ordered HfSe1.5S0.5 (space group P-3m1, #164) by SevenNet-l3i5+D3(BJ) (machine-learned potential) → atomic volume 23.9 A^3/atom
ordered SnSe0.5Te0.5 (11-20) (space group R-3m, #166), 4.3 Å film by PBE+SOC (remark: doubtful: it includes the strain energy of another functional's geometry) → surface energy γ 0.14 J/m2
Na2SeO4 (sodium selenate) (space group Fddd, #70), (010) surface, 12.9 Å film by r²SCAN → electron affinity (EA) 3.38 eV
ordered PbSe0.75Te0.25 (100) (space group C2/m, #12), 21.4 Å film by GGA-PBEsol → avg. NN distance rNN 2.946 angstrom, film thickness (nucleus to nucleus) 21.16 angstrom, closest atom–atom distance 2.732 angstrom